Crystal; System; Theory; Remark; Initial-state oxygen 1s core-electron binding energy minus its mean value in the film without defects [eV]; Initial-state ΔBE(O 1s) vs. the same atom without the defect [eV]
amorphous InGaZnO4 of low density (5.53 g/cm³); "O atom (bonded to 2 Ga and 1 Zn; 3.18 Å from the defect) at an O vacancy (charge 0; the missing O was bonded to 1 In, 2 Ga and 1 Zn; nearest metals Zn at 1.5 Å, Ga at 1.7 Å, Ga at 2.3 Å, In at 2.4 Å and Ga at 3.7 Å)"; DFT-r2SCAN; "not checked against measurements; a learned potential made the glass; with the core hole its sign may differ"; -0.04; -0.33